First-principles data

| Compound | Symmetry | System | Functional | Remark | Result |
|---|---|---|---|---|---|
| LaCO | No. 12 | - | r2SCAN | - | bulk modulus 93 GPa |
| CaAg6Ga2 | P4/mmm | - | r2SCAN | - | D_calc 8.03 g/cm^3; energy relative to competing phases 35 meV per atom; cohesion energy 2.94 eV per atom; total density of states (TDOS) at E_F 0.33 per eV per atom |
| MoGa₃₁Sb₂₄As₈ | No. 8 | - | r2SCAN+rVV10 | - | bulk modulus 59 GPa |
| Nb2PtTe6 | C2/m | - | vdW-DF-cx | - | E_f -0.4 eV per atom |
| Ba₄In₂Te₂Se₅ | No. 127 | nickel substituting for indium | r2SCAN+rVV10, against HSE06's band edges | - | donor CTL below the CB minimum 2.46 eV; acceptor level above the VBM 0.87 eV; trap depth of the deepest defect level, relative to the nearest band edge 0.87 eV |
| Pd₄AlGe₃(3 1 2̄) surface | No. 8 | - | r2SCAN | - | specific surface energy 1.0 J m⁻² |
| cubic perovskite CsHgF₃ | - | neutral fluorine vacancy | r2SCAN+rVV10 | unsure | net moment change per monovacancy (ΔM_vac) 0.00 μB |
| Nd₃TaO₄Cl₆ | No. 176 | - | G0W0 from r2SCAN | 4f levels left out | calculated electronic energy gap E_g in the G0W0 approximation 6.28 eV |